Computed values

DFT (r2SCAN) gives τ-Nb2Co21B6 a magnetic moment of 0.9 μB per atom.

r2SCAN+U+rVV10 gives TlMnH2Cl8 in No. 12 a magnetic moment of 0.0 μB per atom.

DFT (r2SCAN) gives Cu6OF11 in No. 1 a magnetic moment of 0.0 μB per atom.

r2SCAN+U predicts that FeHfSbO6 in No. 102 has a magnetic moment of 0.0 μB per atom.

r2SCAN+rVV10 gives La5Si2Bi2 in No. 64 a magnetic moment of 0.2 μB per atom.

r2SCAN+rVV10 predicts that SrEuAsBr in R3m has a magnetic moment of 1.8 μB per atom.

r2SCAN+U+rVV10 gives Tl2VHCl6 in No. 14 a magnetic moment of 0.2 μB per atom.

r2SCAN+U predicts that MnPtSbO6 in No. 15 has a magnetic moment of 0.4 μB per atom.

DFT (r2SCAN) predicts that MnPd14Zn intermetallic in No. 38 has a magnetic moment of 0.5 μB per atom.

r2SCAN+U+rVV10 gives TlMnGe2Br8 in No. 2 a magnetic moment of 0.3 μB per atom.

r2SCAN+rVV10 predicts that Tl2UCl4F2 in C2/m has a magnetic moment of 0.0 μB per atom.

r2SCAN+rVV10 predicts that manganese palladium oxide (MnPd2O6) in No. 162 has a magnetic moment of 0.3 μB per atom.

DFT (r2SCAN) gives NiRh6Pt intermetallic in No. 123 a magnetic moment of 0.5 μB per atom.

r2SCAN+rVV10 predicts that cesium cerium plutonium sulfide (Cs2Ce2PuS6) in No. 12 has a magnetic moment of 0.5 μB per atom.

DFT (r2SCAN) predicts that plutonium rhodium silicide (PuRh2Si2) in No. 139 has a magnetic moment of 0.0 μB per atom.

DFT (r2SCAN) predicts that cerium gold germanide (CeAuGe) in No. 194 has a magnetic moment of 0.3 μB per atom.

r2SCAN+U predicts that Ag2MgCrF7 weberite has a magnetic moment of 0.0 μB per atom.

DFT (r2SCAN) predicts that Sr2CuO3 (distrontium cuprate) in No. 71 has a magnetic moment of 0.0 μB per atom.

DFT (r2SCAN) gives zinc manganese sulfide (Zn4MnS5) in No. 8 a magnetic moment of 0.0 μB per atom.

DFT (r2SCAN) predicts that calcium rhodium iridium antimonide (Ca2RhIr3Sb4) in No. 115 has a magnetic moment of 0.0 μB per atom.

r2SCAN+rVV10 gives BaCeAgSe2S in No. 63 a magnetic moment of 0.0 μB per atom.

r2SCAN+rVV10 predicts that rubidium yttrium plutonium selenide (Rb2YPuSe4) in No. 10 has a magnetic moment of 0.6 μB per atom.

r2SCAN+rVV10 gives C22H24N4NiO8 in No. 2 a magnetic moment of 0.0 μB per atom.

DFT (r2SCAN) gives TiNbZn6 in P4/mmm a magnetic moment of 0.0 μB per atom.

r2SCAN+U gives Cs2RbNpBr6 in P21/c a magnetic moment of 0.4 μB per atom.

DFT (r2SCAN) predicts that scandium tin nitride (Sc9Sn3N2) in No. 164 has a magnetic moment of 0.3 μB per atom.

DFT (r2SCAN) gives iron palladium germanide (Fe2Pd6Ge) in No. 69 a magnetic moment of 0.9 μB per atom.

DFT (r2SCAN) predicts that Y5ZrZn6 in Cmmm has a magnetic moment of 0.0 μB per atom.

r2SCAN+rVV10 gives chromium tin sulfide (CrSnS3) in No. 11 a magnetic moment of 0.0 μB per atom.

r2SCAN+U predicts that Fe2Pt2O7 in Fd-3m has a magnetic moment of 0.0 μB per atom.

DFT (r2SCAN) gives Ti6Ga2C in Fm-3m a magnetic moment of 0.3 μB per atom.

DFT (r2SCAN) gives Ruddlesden-Popper Sr4Ru3O10 in No. 139 a magnetic moment of 0.4 μB per atom.